Ga$_3$AlP$_2$Bi$_2$ (R3m, no. 160) | PET-OMat-S (machine-learned potential) | wavenumber of the lowest-lying optical phonon at the Brillouin zone centre (negative if imaginary) 26.58 cm⁻¹